Computed values

HgZnSe2 (I-42d) | r2SCAN+rVV10 | mean refractive index change per unit pressure -20.05 10⁻³ per GPa | highest photoelastic stress coefficient 24.19 per TPa | maximum acousto-optic figure of merit M2 for longitudinal waves 42.92 10⁻¹⁵ s³/kg | Brillouin figure (n⁷p²/ρv)_max 1030.8 10⁻⁹ m² s/kg